the reaction HCHO* → CH2* + O* on Ru(0001) precovered with 1.9 chd per nm², 1.59 nm² cell, chd: 1,3-cyclohexadiene; harmonic transition-state theory on r2SCAN+rVV10//rev-vdW-DF2 (remark: the same calculation in rev-vdW-DF2 missed its lab check on clean surfaces' barriers; any barrier to entering the layer is left out); log10 of the reaction probability per collision from the gas (300 °C, if the layer doesn't block it) 0.0
the reaction (CH3)2NNH2* → CH3N(CH2)NH2* + H* on Rh(111) precovered with 1.3 hfac per nm², 1.57 nm² cell, hfac: hexafluoroacetylacetonate; harmonic transition-state theory on r2SCAN+rVV10//rev-vdW-DF2 (remark: the same calculation in rev-vdW-DF2 missed its lab check on clean surfaces' barriers; any barrier to entering the layer is left out; the slab's lower magnetic state isn't used; may be too fast, as any rise to the separated fragments isn't counted); log10 of the reaction probability per collision from the gas (300 °C, if the layer doesn't block it) 0.0
loss of one Cl atom from adsorbed MoCl$_{5}$ to the Mo(321) surface, leaving MoCl$_{4}$* and Cl*, at a CO precoverage of 7.2 per nm², surface cell area 1.11 nm²; harmonic transition-state theory on optB88-vdW//rev-vdW-DF2 (remark: the same calculation in rev-vdW-DF2 missed its lab check on clean surfaces' barriers; the layer rearranges into a higher form than its reference, and a lower one may exist; any barrier to entering the layer is left out; may be too fast, as any rise to the separated fragments isn't counted); log10 of the reaction probability per collision from the gas (300 °C, if the layer doesn't block it) 0.0
formation of IrH(CO)$_{3}$* and CO* from IrH(CO)$_{4}$* on iridium (111) precovered with NH at an areal density of 5.8 × 10¹⁴ cm⁻², surface cell area 1.03 nm²; harmonic transition-state theory on r2SCAN+rVV10//rev-vdW-DF2 (remark: the same calculation in rev-vdW-DF2 missed its lab check on clean surfaces' barriers; the layer rearranges into a higher form than its reference, and a lower one may exist; an earlier saddle may be higher; may be too fast, as any rise to the separated fragments isn't counted); log10 of the reaction probability per collision from the gas (300 °C, if the layer doesn't block it) 0.0
the reaction Mo(PF3)6* → Mo(PF3)5* + PF3* on Si-terminated tetragonal MoSi2(112); harmonic transition-state theory on optB88-vdW//rev-vdW-DF2 (remark: the same calculation in rev-vdW-DF2 missed its lab check on barriers); log10 of the reaction probability per collision from the gas (300 °C) -9.5
reaction ScCp3* → Sc(cyclo[CCHCHCHCH])Cp2* + H* on Al/Sc-terminated Al3Sc(111) precovered with 6.9 H per nm², surface cell area 2.03 nm²; harmonic transition-state theory on r2SCAN+rVV10//rev-vdW-DF2 (remark: the same calculation in rev-vdW-DF2 missed its lab check on clean surfaces' barriers; the surface itself rearranges; the search may have missed a lower arrangement of the layer; any barrier to entering the layer is left out; only an estimate, as no saddle converged; may be too fast, as any rise to the separated fragments isn't counted); log10 of the reaction probability per collision from the gas (300 °C, if the layer doesn't block it) -2.2
the reaction Si3H8* → SiH3SiH2SiH2* + H* on Co/Si-terminated CoSi(100) precovered with 3.4 CO per nm², 1.17 nm² cell; harmonic transition-state theory on optB88-vdW//rev-vdW-DF2 (remark: the same calculation in rev-vdW-DF2 missed its lab check on clean surfaces' barriers); log10 of the reaction probability per collision from the gas (300 °C, if the layer doesn't block it) 0.0
reaction TiCpCl3* → TiCpCl2* + Cl* on Si-terminated C54-TiSi2(111) precovered with 5.1 I per nm², surface cell area 1.36 nm²; harmonic transition-state theory on r2SCAN+rVV10//rev-vdW-DF2 (remark: the same calculation in rev-vdW-DF2 missed its lab check on clean surfaces' barriers; any barrier to entering the layer is left out; may be too fast, as any rise to the separated fragments isn't counted); log10 of the reaction probability per collision from the gas (300 °C, if the layer doesn't block it) -5.4
the reaction SiH2I2* → SiHI2* + H* on Si-terminated NbSi2(10-12) precovered with 9.1 Cl per nm², 1.53 nm² cell; harmonic transition-state theory on r2SCAN+rVV10//rev-vdW-DF2 (remark: the same calculation in rev-vdW-DF2 missed its lab check on clean surfaces' barriers; the layer has a lower arrangement that the search missed; the surface itself rearranges; counts from the reactant's rearranged layer; the top may be too high, as its layer is in a higher form than the reactant's; the search may have missed a lower arrangement of the layer; may include a further rebuilding of the surface); log10 of the reaction probability per collision from the gas (300 °C, if the layer doesn't block it) -18.4
reaction Ti(N(CH3)2)2Cl2* → Ti(CH3NCH2)(N(CH3)2)Cl2* + H* on Al-terminated γ-TiAl(110) precovered with 7.3 Cl per nm², surface cell area 1.37 nm²; harmonic transition-state theory on r2SCAN+rVV10//rev-vdW-DF2 (remark: the same calculation in rev-vdW-DF2 missed its lab check on clean surfaces' barriers; the layer has a lower arrangement that the search missed; the barrier may be too high, as the path starts above the reactants' lowest state; the surface itself rearranges; counts from the reactant's rearranged layer; the top may be too high, as its layer is in a higher form than the reactant's; the search may have missed a lower arrangement of the layer; may include a further rebuilding of the surface; the layer is metastable; the barrier may be too low, as DFT didn't follow the whole path; any barrier to entering the layer is left out; the slab's lower magnetic state isn't used; may be too fast, as any rise to the separated fragments isn't counted); log10 of the reaction probability per collision from the gas (300 °C, if the layer doesn't block it) -7.0